atomically adsorbed chlorine on CH2CHCH2-covered NiSi2(111) (Si-terminated, initial CH2CHCH2 coverage 5.2/nm²), in-plane cell area 1.15 nm² | RPBE//rev-vdW-DF2 (remark: the same calculation in rev-vdW-DF2 missed its lab check on clean surfaces; the surface itself rearranges; the layer has a lower arrangement that the search missed; the search may have missed a lower arrangement of the layer) | adsorption energy ΔE_ads (exothermic negative) -2.80 eV | shift in adsorption energy vs. the clean surface (positive if weaker) 0.41 eV
Si(110) with a monolayer of F (one on each outermost Si atom), etch step (*Si)(*SiF)2SiF + Cl(g) → (*Si)(*SiF)SiClF + *SiF• (Cl• breaking the Si-Si chain bond), simulation cell of 1.25 nm² | rev-vdW-DF2//r2SCAN+rVV10 (remark: r2SCAN+rVV10 missed its lab check on barriers; a barrierless path may exist; a lower path may exist; any barrier to the etchant's arrival is left out; other bonds change too; semilocal DFT tends to lower or remove radicals' barriers; the saddle covers only a later part of the step; the saddle may be that of another motion) | activation energy relative to the start of the reaction path 1.21 eV
(2×1)-O phase on W(110), with half a monolayer of O in threefold hollow sites, recoil ejection of WO from the surface, WO incl. shared ligands, outward surface-normal recoil of 10.74 eV (one trajectory), 10 W-W and 2 O-W surface bonds, W 1.20 Å below the top atom, 1.13 nm² cell, 0 K, fragment: kicked atoms plus attached ligands, detached ones removed | r2SCAN molecular dynamics | E_⊥ of the departing fragment at 202.41 fs 0.72 eV | E_⊥ of the departing fragment at 268.41 fs 0.54 eV | E_⊥ of the departing fragment at 349.4 fs 0.33 eV
clean rutile SnO2 (110) surface, ordered monolayer of the carboxylic acid C12H24O3 (R-COOH → RCOO* + H*, R = 11-hydroxyundecyl, H* on a surface anion), molecules packed at 4.66 per nm², 2 to a cell | rev-vdW-DF2 (remark: this kind of calculation missed its lab check; sensitive to the slab's thickness; not every molecule is bonded to the surface; protons moved, so the layer isn't quite the equation's product) | monolayer thickness (top atom of the uncoated surface to top atom of the molecules, excluding H) 13.8 Å
NiF2(110) slab, ligand transfer F* + AlCl(CH3)2 → Cl* + AlF(CH3)2, which hands Cl to a top Ni atom (originally bonded to 5 F), surface area of 1.20 nm² per cell | r2SCAN+rVV10 (remark: not checked against measurements; the ligand ends on another atom) | energy change of reaction, separated reactants to products after desorption -0.57 eV
Si2N2O (Cmc21), B on Si's site, net spin 1 μB at charge 0 and 0 μB at charge -1 | HISS + one-dimensional multiphonon theory with HSE06 coupling (remark: from an extrapolated curve; near or past the s-wave limit, so it only shows fast capture; depends on where the coupling is taken; such values missed their lab check badly, and real capture can be far faster) | σ_p (direct multiphonon, 300 K, q = -1) 2.6e-12 cm²
Si-Si bond rupture of SiF2-Si under attack by F⁻ (with NH4⁺) in aqueous solution, on an edge of a ten-atom cage of silicon with H caps, as on a (100) face (cluster model), 3 additional explicit water molecules, 1 M preassociated etchant, alternative associative pathway, not the lowest path found | PBE0-D3(BJ)/SMD//B3LYP-D4 (remark: this method missed its lab check; rough, as a constrained structure stands in for a saddle) | effective activation Gibbs energy at 25 °C (maximum rise above the lowest preceding minimum, reactants included) 51.9 kJ mol⁻¹
amorphous In-Ga-O with In:Ga = 1:1, Ga atom (bonded to 4 O; 3.54 Å from the defect) at an O vacancy (charge +2; the missing O was bonded to 2 In and 2 Ga; nearest metals Ga at 2.0 Å, Ga at 2.1 Å, In at 2.4 Å, In at 2.5 Å and Ga at 3.2 Å) | HSE06 on r2SCAN geometries (remark: such values missed their lab check; a learned potential made the glass) | nuclear quadrupole coupling constant C_Q of ⁷¹Ga -17.9 MHz
clean Ta(110) surface, surface Ta atom (bonded to H and 10 Ta, and to C of the adsorbate; 0.1 Å above the adsorbate-free surface's top heavy atom; one of 2 alike) beside the adsorbed product of the step OMe* → H2C=O* + H* (earlier: OMe is adsorbed alone), at a coverage of 0.81/nm² | r2SCAN+rVV10 (remark: the product may have lower forms) | Ta–H bond length 2.01 Å | min. Ta-Ta bond distance 2.80 Å | Ta-Ta bond length (max) 3.33 Å | r(Ta_surf–C_ads) 2.49 Å
L1₂ Al3Sc Σ11 (113)[1-10] symmetric tilt grain boundary with Ti replacing Al, GB solute coverage = 0.9 atoms nm⁻² | r²SCAN (remark: not checked against measurements) | segregation energy from the same sort of site in bulk Al3Sc (negative if bound) at the most stable site -0.29 eV
HfO2 (Pca21), tantalum–lanthanum defect pair (Ta_Hf–La_Hf), charge -3, spin 1/2, about C1 symmetry, nucleus: Hf with 7 O at 2.07 to 2.50 Å, 3.05 Å from the atom with the most spin | HSE (remark: hardly checked against measurements for such a metal; the electron may be partly the host's own; the isotropic part lacks core polarization) | A_iso(¹⁷⁷Hf) 30.2 MHz | ¹⁷⁷Hf dipolar HFC A_dip (A∥ = A_iso + 2A_dip) 4.30 MHz
NbAl3 (I4/mmm), Mo on Nb's site | PBEsol on r2SCAN geometries (remark: not checked against measurements) | Mo impurity formation energy, referenced to bulk Mo and bulk Nb 0.47 eV